HSE06 on r2SCAN geometries gives an O atom (bonded to 3 Ga at 1.87 to 1.96 Å) in a-InGaO (In:Ga = 1:5) (defect-free, quenched sample 6) (remark: such values missed their lab check; a learned potential made the glass) a ¹⁷O NMR quadrupolar coupling parameter C_Q of 5.16 MHz. PBE0-D3(BJ)//ωB97X-D3(BJ) gives the reactant complex of the gas-phase protolysis Sc(NH2)2Cl + NH3 → Sc(NH2)3 + HCl (singlet) (remark: not checked against measurements) a 298 K enthalpy referenced to the isolated reactants of -115.1 kJ mol⁻¹. r²SCAN gives In on Ga's site next to interstitial Ga in wurtzite GaN in P63mc (charge +1) (remark: such values missed their lab check, which had only other elements) a Ga 2p binding energy shift relative to defect-free bulk in the initial-state approximation (single atom 3.9 Å from the defect centre) of 0.91 eV. HSE06 ΔSCF on r2SCAN+rVV10 geometries predicts that a C atom (bonded to 3 H and C; one of 4 alike) of intact adsorbed Zr(OEt)4 on hydroxylated α-cristobalite SiO₂(101) (single silanols, 4.9 OH/nm²) (coverage 0.61 per nm²) (remark: not checked against measurements) has a core-level C 1s binding-energy shift (relative to C bonded to 3 H and C in gaseous Zr(OEt)4) of -0.17 eV. harmonic transition-state theory on optB88-vdW//rev-vdW-DF2 gives the reaction Ir(C2H4)2(acac)* → Ir(CH3C(O)CC(CH3)O)(C2H4)2* + H* on Ir(211) precovered with 2.2 Si per nm² (1.82 nm² cell, acac: acetylacetonate) (remark: the same calculation in rev-vdW-DF2 missed its lab check on clean surfaces' barriers; may be too fast, as any rise to the separated fragments isn't counted) a log10 of the reaction probability per gas-surface collision at 300 °C of 0.0. r2SCAN + harmonic transition-state theory predicts that an O monovacancy close to the am-SiO₂/beta-Ga₂O₃(2̄01) heterointerface (1.7 Å into the β-Ga2O3 from interface 1, total charge +2, reaction: H in the O vacancy + H on a nearby anion → the vacancy + H2) (remark: one path at one site in one model; only H's modes are counted; no tunnelling; not checked against measurements) has a H/D KIE for the reverse step at 125 °C of 2.2 and a H/D KIE for the reverse step at 400 °C of 2.0. r2SCAN+rVV10//rev-vdW-DF2 gives the reaction SiH2Cl2* → SiH2Cl* + Cl* on Co/Si-terminated CoSi(100) precovered with 1.3 iPr-amd per nm² (1.56 nm² cell, iPr-amd: N,N'-diisopropylacetamidinate) (remark: not checked against measurements; it may split as it lands; the slab's lower magnetic state isn't used) a reaction energy with each species adsorbed separately of -0.44 eV. HSE06 on r2SCAN geometries gives an O atom (bonded to 3 In and 1 Zn at 1.94 to 2.54 Å) in amorphous oxide with a metal composition of In:Ga:Zn = 3:2:1 (defect-free, quenched sample 4) (remark: such values missed their lab check; a learned potential made the glass) a ¹⁷O NMR quadrupolar coupling parameter C_Q of 4.83 MHz. PW6B95-D3(BJ)//ωB97X-D3(BJ) predicts that the reactant-side complex (gas-phase ligand exchange, Zr(CH₃)₂Cl₂ + Al(CH₃)₃ → Zr(CH₃)₃Cl + Al(CH₃)₂Cl) (singlet) (remark: not checked against measurements) has a 298 K enthalpy referenced to the isolated reactants of -87.3 kJ mol⁻¹. HISS gives a near-interface H interstitial at Si₃N₄ on GaN(11̄00) (1.3 Å into the amorphous Si3N4 from interface 2, bonded to 1 N at charge +1, bonded to 1 Si at charge -1, Fermi level at the VBM of GaN, against H2 molecules) (remark: one site in one model; its depth differs with its charge; not checked against measurements) a formation energy of the defect with charge q = +1 of -3.71 eV. r2SCAN+rVV10 gives a shorted metal-ferroelectric-metal structure of Pca2_1 Hf₀.₅Zr₀.₅O₂(001) with N-terminated TiN(111) as top and bottom electrodes (8 cation planes thick, ordered alloy, rock-salt TiN strained to fit the film, abrupt single-domain model, polarization counted from cubic fluorite, with 1/2 H added for each outermost cation at its top interface, polarized toward the top interface, at the interface that the polarization points toward) (remark: not checked against measurements; an electrode reconstructed; the film reconstructed here) an areal density of Hf(film)–Ti(electrode) contacts of 10.1 per nm², a minimum Hf(film)–Ti(electrode) interatomic distance d_min of 3.42 angstrom and an average Hf–Ti contact length (Hf in the film, Ti in the electrode) of 3.60 angstrom. transition-state theory on r2SCAN+rVV10 predicts that the reaction SnCl4(g) → SnCl3* + Cl* (dissociative adsorption) at the two atoms of one dimer (bare Ge and bare Ge) on Ge(001)-(2×1) with all other surface sites capped by Cl (2.56 nm² cell) (remark: this method missed its lab check on barriers) has a log10(rate/s⁻¹) per free site from the gas at 1 Torr, 500 °C of 4.2, a log10 of the rate coefficient in s⁻¹ for crossing the barrier out of the adsorbed state at 300 °C of 11.0, a log10 of the rate coefficient in s⁻¹ for crossing the barrier out of the adsorbed state at 400 °C of 11.1 and a log10 of the rate coefficient in s⁻¹ for crossing the barrier out of the adsorbed state at 500 °C of 11.3. HSE predicts that calcium incorporated on the aluminum sublattice in alpha-Al₂O₃ in No. 167 (charge +1, spin 1, about C1 symmetry, nucleus: O with 3 Al at 1.87 to 1.96 Å, 1 O at 2.13 Å and 1 Ca at 2.16 Å, 2.13 Å from the atom with the most spin) has a smallest-magnitude principal value of the ¹⁷O hyperfine tensor of 5.57 MHz, an intermediate-magnitude principal value of the ¹⁷O hyperfine tensor of 5.75 MHz, a principal component of A(¹⁷O) with the largest absolute value of -111 MHz and an A_iso^core(¹⁷O) of 32.5 MHz. HSE predicts that a near-interface H interstitial at HfO₂ on GaAs(110) (6.2 Å into the GaAs from interface 2, the lower (110) face of GaAs against HfO2, bonded to 1 As + 1 Ga at charge +1, bonded to 1 Ga at charge -1) (remark: one site in one model; its depth differs with its charge) has a total spin magnetization in charge state +1 of 0.00 Bohr magnetons, a shortest bond distance from the H atom, to a neighbouring As, charge state +1 of 1.528 angstrom and an atomic charge of H in the intrinsic atomic orbital basis, charge state +1 of -0.05 e. DFT-LDA predicts that GaN (wurtzite), Be content 8.33% and Si content 8.33% of cation sites (stress-free, one quasi-random Ga40Be4Si4N48 cell, lowest unconstrained path found for polarization reversal in 48 formula units) (remark: not checked against measurements) has a barrier height for polarization switching of 106.8 meV per formula unit. HSE predicts that interstitial oxygen near the 4H-SiC(112̄0)/SiO₂ interface (1.0 Å into the amorphous SiO2 from interface 2, bonded to 2 Si at charge +2, bonded to 2 Si at charge -2) (remark: one site in one model; includes a wider rearrangement of the stack; the defect moves or rebonds away from this site; its depth differs with its charge; this method missed its lab check) has an Et − Ev (+1/0), a-SiO₂ of 4.23 eV and a (+1/0) charge transition level below the CBM of amorphous SiO₂ of 3.25 eV.